trigonal Al6AsP5 [No. 157]
functional: RPBE
remark: doubtful: it includes the strain energy of another functional's geometry
ΔH_mix relative to AlP (P63mc) and AlAs (P63mc): 2.726 meV atom⁻¹

trigonal Al6As5P [No. 157]
functional: HSEsol
remark: doubtful: it includes the strain energy of another functional's geometry
ΔH_mix relative to AlP (P63mc) and AlAs (P63mc): 1.787 meV atom⁻¹